## CuAlTeSe (Cc)
DD-r2SCANH with spin-orbit coupling results
calculated E$_g$: 2.30 eV

## Cr6O11 (P-1)
r2SCAN+U results
calculated E$_g$: 0.00 eV

## HfGeO4 (I41/a)
HSE06 results
calculated E$_g$: 6.21 eV

## monoclinic lanthanum indium iodide (LaIn$_3$I$_6$) (P2$_1$/c)
HSE06 results
calculated E$_g$: 2.76 eV